Simulation summary

| Compound | Case | Functional | Remark | Result |
|---|---|---|---|---|
| SiHOC(CH3)(CHC(CH3)(O))* → SiOC(CH3)(CHC(CH3)(O))* + H* on Rh(211) | - | harmonic transition-state theory on r2SCAN+rVV10//rev-vdW-DF2 | the same calculation in rev-vdW-DF2 missed its lab check on barriers; the slab's lower magnetic state isn't used | log10 of the backward rate constant in s⁻¹ (300 °C, per site at unit coverages) 4.2 |
| reaction AlCpI2* → AlI2* + (Cp)* on Al/Co-terminated CoAl(110) | - | harmonic transition-state theory on rev-vdW-DF2 | this method missed its lab check on barriers; a bond is so stretched that an adsorbate may be little more than its pieces; the barrier may be far too high, as the path may not begin at the reactant's lowest pose; only an estimate, as no saddle converged | log10 of the backward rate constant in s⁻¹ (300 °C, per site at unit coverages) 9.4 |
| dissociation of adsorbed H2 into 2 H adatoms on Ru(0001) at an acetylacetonate coverage of 1.9 nm⁻² | 1.59 nm² cell, acac: acetylacetonate | harmonic transition-state theory on optB88-vdW//rev-vdW-DF2 | the same calculation in rev-vdW-DF2 missed its lab check on clean surfaces' barriers | log10 of the backward rate constant in s⁻¹ (300 °C, per site at unit coverages) 7.3; log10 of the reaction probability per collision from the gas (300 °C, if the layer doesn't block it) 0.0 |
| the reaction CHOH* → CH* + OH* on Mo/N-terminated β-Mo2N(001) | - | harmonic transition-state theory on r2SCAN+rVV10//rev-vdW-DF2 | the same calculation in rev-vdW-DF2 missed its lab check on barriers; the saddle has no imaginary mode on a rigid slab | log10 of the backward rate constant in s⁻¹ (300 °C, per site at unit coverages) -4.6 |
| reaction cyclo[C(CCH)CHCHCHCHCH]* → cyclo[C(CCH)CCHCHCHCH]* + H* on Mo(110) precovered with 10.7 O per nm² | cell cross-section 1.12 nm^2 | harmonic transition-state theory on r2SCAN+rVV10//rev-vdW-DF2 | the same calculation in rev-vdW-DF2 missed its lab check on clean surfaces' barriers; the layer rearranges into a higher form than its reference, and a lower one may exist; the layer rearranges into a lower form than its reference; the layer has a lower arrangement that the search missed | log10 of the backward rate constant in s⁻¹ (300 °C, per site at unit coverages) 3.2 |
| step Si2H6* + Cl* → SiH3SiH2* + HCl* on TaSi2(10-12) with Si termination | - | harmonic transition-state theory on RPBE//rev-vdW-DF2 | a lower path, on which other bonds change too, may exist | log10 of the backward rate constant in s⁻¹ (300 °C, per site at unit coverages) 2.9 |
| cleavage of Si2H6* into 2 SiH3* on Si-terminated MoSi2(112) in its tetragonal phase | - | harmonic transition-state theory on RPBE//rev-vdW-DF2 | DFT didn't follow the whole path | log10 of the backward rate constant in s⁻¹ (300 °C, per site at unit coverages) -6.2; log10 of the reaction probability per collision from the gas (300 °C) -11.7 |
| CH3C(CH3)O* dissociation into CH3CCH3* and O* on the Si-terminated C49-TiSi2(021) surface (a < c < b) | - | harmonic transition-state theory on optB88-vdW//rev-vdW-DF2 | the same calculation in rev-vdW-DF2 missed its lab check on barriers | log10 of the backward rate constant in s⁻¹ (300 °C, per site at unit coverages) 3.8; log10 of the reaction probability per collision from the gas (300 °C) 0.0 |
| elementary step Al(C2H5)3Cl* + Ti(CH3)Cl2* → Al(C2H5)2Cl* + Ti(C2H5)(CH3)Cl2* on the Al-terminated (110) surface of γ-TiAl | - | harmonic transition-state theory on r2SCAN+rVV10//rev-vdW-DF2 | the same calculation in rev-vdW-DF2 missed its lab check on barriers; the slab's lower magnetic state isn't used | log10 of the backward rate constant in s⁻¹ (300 °C, per site at unit coverages) 2.0 |
| loss of a C atom from CHCC* to the Al/Sc-terminated Al3Sc(111) surface, leaving CHC* + C* | - | harmonic transition-state theory on r2SCAN+rVV10//rev-vdW-DF2 | the same calculation in rev-vdW-DF2 missed its lab check on barriers; an adsorbed atom has sunk below the surface; a much lower path may exist | log10 of the backward rate constant in s⁻¹ (300 °C, per site at unit coverages) 2.5 |
| AlHCl(a) → AlH(a) + Cl(a) on the Ir(111) facet | - | harmonic transition-state theory on optB88-vdW//rev-vdW-DF2 | the same calculation in rev-vdW-DF2 missed its lab check on barriers; the barrier may be far too high, as the path may not begin at the reactant's lowest pose | log10 of the backward rate constant in s⁻¹ (300 °C, per site at unit coverages) 11.0 |
| cleavage of chlorine from surface-bound SiCl3CH2CHCH2, with SiCl2CH2CHCH2 and Cl both staying adsorbed, on CoSi2(111) terminated by silicon | - | harmonic transition-state theory on RPBE//rev-vdW-DF2 | - | log10 of the backward rate constant in s⁻¹ (300 °C, per site at unit coverages) -3.1; log10 of the reaction probability per collision from the gas (300 °C) -23.4 |
| the reaction Br2* → 2 Br* on Al-terminated Al3Ti(110) | - | harmonic transition-state theory on rev-vdW-DF2 | this method missed its lab check on barriers; no saddle, as the path falls straight to the products; a reactant or product has no intact minimum | log10 of the backward rate constant in s⁻¹ (300 °C, per site at unit coverages) -6.7 |
| elementary step SiCl3OC(CH3)(CHC(CH3)(O))* → acac* + SiCl3* over the Co/Si-terminated CoSi(100) slab | acac: acetylacetonate | harmonic transition-state theory on optB88-vdW//rev-vdW-DF2 | the same calculation in rev-vdW-DF2 missed its lab check on barriers; only an estimate, as no saddle converged | log10 of the backward rate constant in s⁻¹ (300 °C, per site at unit coverages) 1.4; log10 of the reaction probability per collision from the gas (300 °C) 0.0 |
| surface reaction WO2Cl2(ads) + Zn(ads) → WO2Cl(ads) + ZnCl(ads) on W(110) | - | harmonic transition-state theory on r2SCAN+rVV10//rev-vdW-DF2 | the same calculation in rev-vdW-DF2 missed its lab check on barriers; only an estimate, as no saddle converged | log10 of the backward rate constant in s⁻¹ (300 °C, per site at unit coverages) 7.7 |
| reaction Ni(iPr-dad)2* → Ni(CH3CH(CH3)NCHCHNC(CH3)CH3)(iPr-dad)* + H* on Ni/Si-terminated NiSi(111) | iPr-dad: 1,4-diisopropyl-1,4-diazabutadiene | harmonic transition-state theory on RPBE//rev-vdW-DF2 | - | log10 of the backward rate constant in s⁻¹ (300 °C, per site at unit coverages) -8.7; log10 of the reaction probability per collision from the gas (300 °C) -15.7 |
| cleavage of iodine from surface-bound SiH2I, with SiH2 and I both staying adsorbed, on NbSi2(10-12) terminated by silicon | - | harmonic transition-state theory on r2SCAN+rVV10//rev-vdW-DF2 | the same calculation in rev-vdW-DF2 missed its lab check on barriers; the saddle has no imaginary mode on a rigid slab | log10 of the backward rate constant in s⁻¹ (300 °C, per site at unit coverages) 7.2 |
| reaction HCl* + O* → OH* + Cl* on Al-terminated θ-CuAl2(001) | - | harmonic transition-state theory on rev-vdW-DF2 | this method missed its lab check on barriers; a lower minimum than the products' lies just after the saddle; no saddle, as the path falls straight to the products | log10 of the backward rate constant in s⁻¹ (300 °C, per site at unit coverages) 7.3 |